DFT results

Y at the Σ5 (001) twist grain boundary in bcc Mo, substituting on the most compressed Mo site, one solute atom per 0.99 nm² | DFT (r2SCAN) (remark: this method missed its lab check) | solute segregation energy, referenced to a substitutional site in bulk Mo (negative values favour segregation): -0.02 eV